DFT results

Crystal  Symmetry  Functional  ΔE_f [eV per atom]
NbO5As  P4/n  r²SCAN+rVV10  -2.15
cubic perovskite strontium manganese trioxide  -  r2SCAN meta-GGA  -2.59